Calculated properties

Q: What does r2SCAN+rVV10 give for orthorhombic Ba2Bi2Sb (Immm)?
A: The formation energy from the elements is -0.9 eV per atom.

Q: What does DFT (PBEsol) give for orthorhombic Li2NiH5 (Imm2)?
A: The formation energy from the elements is -0.3 eV per atom.

Task: estimate the DFT (r2SCAN) result for tetragonal SrMgBi2 (P4/nmm).
Answer: formation energy from the elements -0.7 eV per atom

Task: estimate the DFT (r2SCAN) result for rhombohedral Nb3C2S2 (R-3m).
Answer: formation energy from the elements -0.9 eV per atom

Task: estimate the r2SCAN+rVV10 result for monoclinic TaNbN2Cl2 (P21/m).
Answer: formation energy from the elements -1.5 eV per atom

Q: What does r2SCAN+rVV10 give for Cs2TiO2F2 (Imm2)?
A: The formation energy from the elements is -3.1 eV per atom.

Task: estimate the DFT (r2SCAN) result for monoclinic Na3Ga3S4 (C2/m).
Answer: formation energy from the elements -1.0 eV per atom

Q: What does DFT (r2SCAN) give for orthorhombic Sr6GaGe (Pmm2)?
A: The formation energy from the elements is -0.2 eV per atom.

Task: estimate the r2SCAN+rVV10 result for orthorhombic KBaP (Pnma).
Answer: formation energy from the elements -0.9 eV per atom

Measurements on Sc(OH)3 (Im-3) find a formation enthalpy of -1363.6 kJ/mol (298 K).
Q: What does r2SCAN+D4 give for orthorhombic ScO(OH)·H2O (Pmn21)?
A: The formation energy from the elements is -2.0 eV per atom.

Q: What does r2SCAN+rVV10 give for trigonal Tl2LaTe3 (P-3m1)?
A: The formation energy from the elements is -0.9 eV per atom.

Q: What does DFT (r2SCAN) give for orthorhombic Li2As (Pnma)?
A: The formation energy from the elements is -0.7 eV per atom.